Calculated properties

Compound; Space group; System; Theory; Remark; Result; expt.
Mg2CdSe3; Cc; -; HSE06; -; smallest interatomic separation 2.574 Å; -
Cd5SeTe4(010) surface; Imm2; 11.3 Å thick; HISS; -; EA 3.82 eV; -
CaPdZn11; P-1; Ag_Zn center (next to 1 Ca, 1 Pd and 12 Zn), 1 out of 22; r2SCAN; -; DOS near EF (about ±0.4 eV) 0.315 states/eV per atom; -
Ba2NiTe4O10Cl2; P-1; neutral V_O center (site 1 of 5), cell size N_atoms = 38; PBEsol+DMFT; -; "maximum PM-phase persistent d-shell moment 1.871 μ_B; maximum instantaneous local moment of a d shell 1.906 μ_B"; -
InSiTe3; P-31m; -; r2SCAN+rVV10; -; "lattice constant a 7.086 Å; lattice parameter c 7.219 Å"; -
Pt2Cu; -; thin (0001)-oriented layer, thickness t ≈ 13 Å; PBEsol+SOC; -; DOS near EF (about ±0.2 eV) 0.991 states/eV per atom; -
Co3PdNi(11-20) surface; R3m; 5.1 Å thick; PBEsol; -; surface energy per unit area 2.36 J/m2; -
Mg3RhPd2Ga3; P-62m; Li_Mg center, 1 out of 9; PBEsol; -; DOS near EF (about ±0.4 eV) 0.423 states/eV per atom; -
CoAg2Al2; I4mm; -; r2SCAN; -; "DOS near EF (about ±0.2 eV) 0.341 states/eV per atom; spin polarization around the Fermi energy -17.08 %; maximum local spin moment 1.213 μ_B"; -
FrScSe2; P6_3/mmc; Rb_Fr center, 1 out of 8; PBEsol; -; substitution energy -0.15 eV; -
In5GaP4Sb2; Pm; Pb substituting for In (site 1 of 5), 1 in 10; LAK; doubtful: it includes the strain energy of another functional's geometry; substitution energy 1.61 eV; -
Nb4W2Mo3; P-3m1; -; PBEsol; -; "elastic tensor component C33 352.9 GPa; elastic tensor component C44 117.0 GPa; Hill-averaged Poisson ratio 0.323; longitudinal acoustic velocity (polycrystalline average) 5.672 km/s; isotropic aggregate VS 2.900 km/s; elastic Debye temperature θD 381.6 K"; -
As2O3; P2_1; two-dimensional crystal, 2 layers thick; HSE06+D3; -; calculated VBM–CBM gap 4.90 eV; bulk As2O3 (monoclinic, P21/c): band gap 4.0 eV
rhombohedral HoOF(0001) surface; -; 6.3 Å thick; HSEsol; -; maximum local spin moment 3.954 μ_B; -
La2TaN3O; Immm; neutral N vacancy (next to 2 Ta), 35-atom cell, from the pure elements; optPBE-vdW; doubtful: it includes the strain energy of another functional's geometry; formation enthalpy 2.45 eV; -
RhAuSn2; P-3m1; Fe substituting for Rh, 1 in 9; r2SCAN; -; "DOS near EF (about ±0.4 eV) 0.440 states/eV per atom; spin polarization around the Fermi energy -1.09 %; maximum local spin moment 2.607 μ_B"; -